Calculated properties

r2SCAN+rVV10 gives CuTaPS5 [P-1] an in-plane electron mass of 1.1 m_e, an electron DOS mass mde of 1.8 m_e, an effective conduction band density of states (300 K) of 6.2e+19 cm^-3, an energy offset of the second conduction band from the first of 0.04 eV, an effective mass (holes) of 3.0 m_e and a hole eff. mass (in-plane) of 5.6 m_e. HSE predicts that Co₅Ni₆V [Immm] has a calculated band gap of 0.00 eV. r2SCAN+rVV10 gives C15H11NO4 [P-1] a cell volume per atom of 9.1 Å3/atom. r²SCAN gives Al₃MgPt₄Sr₂ [P-4m2] an unscreened plasma frequency of 4.78 eV, an rms band velocity at the Fermi level of 6.75 ×10⁵ m/s, an interconnect figure of merit ρλ of 14.9 ×10⁻¹⁶ Ω m², a lowest Drude plasma frequency of 4.02 eV, a maximum plasma frequency of 5.12 eV and a resistivity–mean free path product along the best axis of 12.6 ×10⁻¹⁶ Ω m².